Calculated properties

Task: estimate the r2SCAN+U result for NiInTeO6 (space group P42nm, No. 102).
Answer: mean atomic spin moment of nickel including its induced spin density 1 μB